{"formula": "amorphous InGaZnO₄ cooled from the melt at 270 K/ps", "case": "O atom (neighbours Ga at 1.81 Å (which has 4 O), Ga at 1.88 Å (5 O), Zn at 1.97 Å (5 O)), pristine structure from quench run 4, 1 eV line broadening, absolute energy scale set by the measured peak of ZnO", "xc": "r²SCAN with half a core hole", "remark": "such values missed their lab check; a learned potential made the glass", "O K-edge onset energy (σ = 0.25 Mb) [eV]": 533.04, "intensity-weighted mean energy of the O K-edge absorption (528–548 eV) [eV]": 539.07, "O K-edge XANES peak energy (peak 1 of 4) [eV]": 535.9, "E_peak (O K-edge XAS, 2nd of 4 peaks) [eV]": 539.6, "O K-edge XANES peak position (peak 3 of 4) [eV]": 541.3, "photon energy of the 4th of 4 absorption maxima at the oxygen K edge [eV]": 545.7}
{"formula": "amorphous multicomponent oxide with In, Ga and Zn cations in a mole ratio of 2:2:1", "case": "O atom (neighbours Ga at 1.88 Å (which has 4 O), In at 2.09 Å (5 O), In at 2.18 Å (6 O)), pristine structure from quench run 1, 1 eV line broadening, absolute energy scale set by the measured peak of ZnO", "xc": "LAK with a full core hole on r²SCAN geometries", "remark": "such values missed their lab check; a learned potential made the glass", "O K-edge onset energy (σ = 0.25 Mb) [eV]": 531.77, "intensity-weighted mean energy of the O K-edge absorption (528–548 eV) [eV]": 538.22, "O K-edge XANES peak energy (peak 1 of 2) [eV]": 533.3, "E_peak (O K-edge XAS, 2nd of 2 peaks) [eV]": 536.4}